DFT results

CaAuP in F-43m | GGA-PBEsol | heat of formation -0.62 eV atom⁻¹
D022 TaGa3 | r²SCAN | heat of formation -0.20 eV atom⁻¹
NaLi7Se4 in P-43m | DFT-LDA | heat of formation -1.25 eV atom⁻¹
Mg4AgAu3 in Im-3m | PET-OMAD-S (machine-learned potential) | heat of formation -0.51 eV atom⁻¹
AlRhCu6 in P-6m2 | MACE-MPA-0 (machine-learned potential) | heat of formation -0.08 eV atom⁻¹
Nb2CP in P63/mmc | GGA-PBEsol | heat of formation -0.90 eV atom⁻¹
Ga2AlBN4 in P-42m | rev-vdW-DF2 | heat of formation -0.83 eV atom⁻¹
YB2C2 in P4/mbm | GGA-PBEsol | heat of formation -0.50 eV atom⁻¹
WSiC2 in P63mc | GGA-PBE (remark: doubtful: it includes the strain energy of another functional's geometry) | heat of formation 0.28 eV atom⁻¹
SrGe4 in I4/mmm | MACE-MPA-0 (machine-learned potential) | heat of formation -0.21 eV atom⁻¹
WSi in Pm-3m | GGA-PBE | heat of formation 0.13 eV atom⁻¹
ZrTaNb2N4 in P4mm | GGA-PBEsol | heat of formation -1.33 eV atom⁻¹
chalcopyrite NaPN2 in I-42d | PET-MAD-S 1.6 (machine-learned potential) | heat of formation -0.84 eV atom⁻¹
TaZrC2 in I41/amd | WC (remark: doubtful: it includes the strain energy of another functional's geometry) | heat of formation -0.84 eV atom⁻¹
TiTa2NbC4 in I-4m2 | PET-OMAD-S (machine-learned potential) | heat of formation -0.78 eV atom⁻¹
Mo3Ag in Pm-3m | r²SCAN | heat of formation 0.45 eV atom⁻¹
LaAl2Ga2 in P-3m1 | GGA-PBE (remark: doubtful: it includes the strain energy of another functional's geometry) | heat of formation -0.31 eV atom⁻¹
OsO2 in P42/mnm | GGA-PBEsol | heat of formation -0.97 eV atom⁻¹ [expt.: formation enthalpy -294.6 kJ/mol (tetragonal, 298 K)]
Ir2RhAg in P3m1 | r²SCAN | heat of formation 0.15 eV atom⁻¹
LaPt5 in P6/mmm | revPBE | heat of formation -0.75 eV atom⁻¹
NiAg2Al in F-43m | PET-OMat-S (machine-learned potential) | heat of formation -0.05 eV atom⁻¹
ordered K1.25Na0.75S in P-43m | DFT-LDA | heat of formation -1.14 eV atom⁻¹
NiRhAl2 in P4/mmm | r²SCAN | heat of formation -0.87 eV atom⁻¹
Au2AgIn in P3m1 | r²SCAN | heat of formation 0.00 eV atom⁻¹
TaNb2B6 in R-3m | GGA-PBE | heat of formation -0.72 eV atom⁻¹
ordered Sc0.5In0.5N in P3m1 | GGA-PBEsol | heat of formation -0.90 eV atom⁻¹
LiCu2Si in Fm-3m | DFT-LDA | heat of formation -0.26 eV atom⁻¹
In2AlP3 in I-4m2 | PET-OMat-S (machine-learned potential) | heat of formation -0.35 eV atom⁻¹
Ga2AlP2N in Cm | rSCAN (remark: doubtful: it includes the strain energy of another functional's geometry) | heat of formation -0.58 eV atom⁻¹
NbRh in P63/mmc | MACE-MPA-0 (machine-learned potential) | heat of formation -0.04 eV atom⁻¹
ScCuSn in F-43m | r²SCAN | heat of formation -0.61 eV atom⁻¹
TaW3 in Cmmm | PET-OMAD-S (machine-learned potential) | heat of formation -0.03 eV atom⁻¹